{"formula": "hydroxylated MgO (111) at a bridging-OH coverage of 13.1 per square nanometre", "case": "etch step *Mg + *OH + HCl(g) + H2O(g) → *Mg-Cl + H2O(g) + H2O(g) (HCl turning OH into H2O, with H2O as the proton's relay), 0.91 nm² cell", "xc": "r2SCAN+rVV10", "remark": "the saddle covers only a later part of the step; the saddle may be that of another motion", "O-Mg distance at the transition state (a bond that the reaction breaks, longest of 3) [Å]": 4.56}